DFT results

compound; symmetry; case; method; remark; result
Au1 Cl4 K2; #123; -; GGA-PBEsol; doubtful: a missing or small moment may come from starting with too little spin, or none; D(E) averaged from about 0.4 eV below to about 0.4 eV above E_F 0.324 states/eV per atom
La3 N1 Sn1; #221; -; r2SCAN meta-GGA; -; "D(E) averaged from about 0.4 eV below to about 0.4 eV above E_F 0.662 states/eV per atom; highest zone-center phonon frequency of the computed cell 306.0 1/cm"
Pb2 Ru1; #140; constrained to the RuSn2 lattice; r²SCAN-L; -; D(E) averaged from about 0.4 eV below to about 0.4 eV above E_F 0.719 states/eV per atom
Mo1 Pt4 W1; #123; -; TPSS; -; D(E) averaged from about 0.4 eV below to about 0.4 eV above E_F 0.700 states/eV per atom